| Crystal | Space group | Functional | Density of electronic states at ε_F [per eV per atom] |
|---|---|---|---|
| AcAu3Si | I4mm | r2SCAN | 0.45 |
| K2YUS4 | P2/m | r2SCAN+rVV10 | 0.098 |